Simulation summary

* Ac2 H2 S1 Te1 (P-3m1, no. 164): r2SCAN meta-GGA mean Bader basin volume (Ac) 24.2 Å³, mean Bader basin volume (H) 9.8 Å³, mean Bader basin volume (Te) 40.4 Å³, mean Bader basin volume (S) 28.9 Å³
* BaAuBi2 (Cmcm): r2SCAN+rVV10 mean Bader basin volume (Ba) 29.9 Å³, mean Bader basin volume (Au) 28.7 Å³, mean Bader basin volume (Bi) 35.3 Å³
* Na2Cd(SO4)2·2H2O (P21/c): r2SCAN meta-GGA mean Bader basin volume (Na) 8.7 Å³, mean Bader basin volume (Cd) 14.4 Å³, mean Bader basin volume (H) 1.6 Å³, mean Bader basin volume (S) 3.5 Å³, mean Bader basin volume (O) 15.8 Å³
* K3GdI6 (C2): r2SCAN+rVV10 mean Bader basin volume (K) 22.6 Å³, mean Bader basin volume (Gd) 18.4 Å³, mean Bader basin volume (I) 58.1 Å³
* Ba2 Cu1 Ir3 Sb4 (P-4m2, no. 115): r2SCAN meta-GGA mean Bader basin volume (Ba) 24.6 Å³, mean Bader basin volume (Ir) 25.0 Å³, mean Bader basin volume (Cu) 16.2 Å³, mean Bader basin volume (Sb) 23.2 Å³
* Ac1 Cr1 O6 Pu1 (P-31c, no. 163): r2SCAN+U mean Bader basin volume (Cr) 7.6 Å³, mean Bader basin volume (Ac) 22.8 Å³, mean Bader basin volume (Pu) 14.1 Å³, mean Bader basin volume (O) 14.9 Å³
* Au4 Ga8 Si1 Sr1 (P4mm, no. 99): r2SCAN meta-GGA mean Bader basin volume (Sr) 18.4 Å³, mean Bader basin volume (Au) 25.2 Å³, mean Bader basin volume (Ga) 16.5 Å³, mean Bader basin volume (Si) 21.2 Å³
* Ba1 Nb5 O15 Sr4 (P4/mmm, no. 123): r2SCAN meta-GGA mean Bader basin volume (Ba) 21.2 Å³, mean Bader basin volume (Sr) 16.6 Å³, mean Bader basin volume (Nb) 9.8 Å³, mean Bader basin volume (O) 13.0 Å³